First-principles data

Within rVV10, GeCl3F3Si (space group C2/m, #12) (under 3 GPa pressure) is found to have a theoretical energy band gap of 4.24 eV.

Within BEEF-vdW, Mg2Sc2S3Te2 (space group P-3m1) (on the lattice of Mg2Al2S3Te2) is found to have a theoretical energy band gap of 1.56 eV.

SnGe3Se3Te (space group Pm) was studied in HSE06@PBE, where its theoretical energy band gap equals 0.90 eV.

A freestanding sheet of Sb4S3Se3 (in-plane strain: +4%, biaxial) was studied in HSE06@PBE, where its theoretical energy band gap equals 1.40 eV.

the rubidium lithium copper arsenide RbLiCuAs (space group P2_1/m, #11) was studied in GW (G₀W₀@HSE06), where its theoretical energy band gap equals 1.30 eV.

Within DFT-PBEsol, MoCo3 intermetallic (space group I4/mmm, #139) is found to have a theoretical energy band gap of 0.00 eV.

Within DD-RSH-CAM, BaSrCa4P2Bi2 (space group I4mm) is found to have a theoretical energy band gap of 1.61 eV.

Pd4Au5 intermetallic (space group C2/m, #12) was studied in vdW-DF, where its theoretical energy band gap equals 0.00 eV.

In3Al3As4P2 (space group Cm, #8) was studied in DFT-HSE06, where its theoretical energy band gap equals 1.68 eV.

Within TASK, InGa5B2As8 (space group R3m, #160) is found to have a theoretical energy band gap of 0.00 eV.

C8H8N2O2 (space group C2/c) (at 3 GPa) was studied in TASK, where its theoretical energy band gap equals 2.88 eV.

Zr3Fe2Au intermetallic (space group P4/mmm, #123) was studied in DFT-HSE06, where its theoretical energy band gap equals 0.00 eV.

Ag3AsS4 (silver thioarsenate) (space group Pmn2_1, #31) was studied in MS-B86bl, where its theoretical energy band gap equals 0.84 eV.

Ga7Sb3As4 (space group R3m, #160) was studied in BLYP, where its theoretical energy band gap equals 0.00 eV.

Ir2Ni2Cu2AlGa5 (space group I4mm, #107) (under 8 GPa pressure) was studied in DFT-PBEsol, where its theoretical energy band gap equals 0.00 eV.

Within DD-r2SCANH, Sr2SI2 (space group P-3m1, #164) is found to have a theoretical energy band gap of 4.79 eV.

TiPt3 (space group Pmmn) was studied in SCAN, where its theoretical energy band gap equals 0.00 eV.

orthorhombic calcium zirconium oxide (space group Pnma, #62) was studied in CAM-B3LYP, where its theoretical energy band gap equals 8.87 eV.

Cu3AgIn5 intermetallic (space group I-4m2, #119) was studied in DFT-PBEsol, where its theoretical energy band gap equals 0.00 eV.

Ta3Ti3Ir2 intermetallic (space group R32, #155) (using the Zr3Ti3Ir2 cell parameters) was studied in r2SCAN+rVV10, where its theoretical energy band gap equals 0.00 eV.

C4N5S3 (space group P-1) (+2% uniaxial strain along [010]) was studied in OFR2, where its theoretical energy band gap equals 0.00 eV.

Within WC, PuS (plutonium monosulfide) (space group Pm-3m, #221) is found to have a theoretical energy band gap of 0.00 eV. In the lab, PuS (Fm-3m) shows a band gap of 0.24 eV.

InAl7As7P (space group Cm, #8) (under 8 GPa pressure) was studied in DFT-PBEsol, where its theoretical energy band gap equals 1.05 eV.

C9H6FeO8 (space group P-1, #2) was studied in rVV10, where its theoretical energy band gap equals 2.21 eV.

Within revTPSS, TaIr2 intermetallic (space group Fd-3m, #227) is found to have a theoretical energy band gap of 0.00 eV.

TiAlCo2 (space group P4/mmm) was studied in DFT-r2SCAN, where its theoretical energy band gap equals 0.00 eV.

Ti2Re2S7Se (space group P3m1, #156) (under 2 GPa pressure) was studied in rev-vdW-DF2, where its theoretical energy band gap equals 0.00 eV.

Within DFT-HSE06, CoCl3 (cobalt trichloride) (space group C2/m, #12) is found to have a theoretical energy band gap of 3.09 eV.

PdAu5Zn4 (space group Cmmm) was studied in HSEsol, where its theoretical energy band gap equals 0.00 eV.

Sn2Sb2Te5 (space group P-3m1) was studied in DFT (LDA), where its theoretical energy band gap equals 0.22 eV.

Within optB88-vdW, ScB2YN4 (space group Pmm2, #25) is found to have a theoretical energy band gap of 0.00 eV.

Within optB88-vdW, Sc4PdPt2Ga intermetallic (space group R-3m, #166) is found to have a theoretical energy band gap of 0.00 eV.